Simulation summary

| formula | symmetry | system | theory | IP [eV] |
|---|---|---|---|---|
| CaNiO3 | R-3c | (11-20) slab, thickness t = 10.6 Å | r2SCAN+rVV10 | 6.51 |
| LaY2ScO6 | Cm | (010) slab, thickness t = 7.4 Å | BEEF-vdW | 4.74 |
| SrMgGe | Pnma | (001) slab, thickness t = 8.5 Å | HSE06 | 2.50 |
| K2CaBr4 | C2/m | (100) slab, thickness t = 18.3 Å | LDA | 6.11 |
| RbAg3Te2 | C2/m | (110) surface, 13.0 Å film | PBEsol | 4.02 |
| BaZnCl4 | Pbcn | (001) slab, thickness t = 6.8 Å | vdW-DF2 | 8.14 |
| ordered Mg0.4Cd0.6S0.4Se0.6 | Cm | (010) slab, thickness t = 8.4 Å | HSE06 | 6.65 |
| KLaSSe | R3m | (11-20) slab, thickness t = 4.3 Å | HSE06 | 5.43 |